Simulation summary

We ran linear response in PBEsol, with spin-orbit coupling on Nb6InSb in Pm-3 and found that its electron-phonon coupling λ, with spin-orbit coupling is 1.17.

When trifluorosulfonium tetrafluoroborate ((SF3)(BF4)) in R3 is calculated with HSEsol, the formation energy is -2.35 eV/atom. When (SF3)(BF4) (phase not stated) is measured, the formation enthalpy is -2025 kJ/mol, or -2.332 eV/atom (298 K).

When CsInO2 in I-42d is calculated with r²SCAN+rVV10, the shear modulus is 18 GPa and the Young's modulus is 49 GPa.

When ZrNb2 in P-3m1 is calculated with r²SCAN+rVV10, the shear modulus is 23 GPa and the Young's modulus is 67 GPa.

When a (112)-oriented surface of tricopper germanide (Cu3Ge) in I4/mmm is calculated with DFT (r2SCAN), the work function is 4.79 eV. When Cu3Ge (ε1 (orthorhombic), Pmmn) is measured, the work function is 4.47 eV (film, epitaxial on c-plane sapphire, twinned, average over surface, KPFM).

When the TaNiGe (013) surface in Pnma (no spin) is calculated with DFT (r2SCAN), the surface energy is 2.20 J/m2.

We ran DFT (r2SCAN) on Tl2CaO2 in P-3m1 and found that its computed band gap is 2.20 eV.

When Ca2Sc2N3 in R-3m (spin-orbit: if heavy) is calculated with phonons alone in r²SCAN, at 300 K, the phonon-limited resistivity at 300 K in r2SCAN, with any correction for spin-orbit coupling is 6.11 μΩ cm and the mean free path of electrons at 300 K in r2SCAN, with any correction for spin-orbit coupling is 90.8 nm.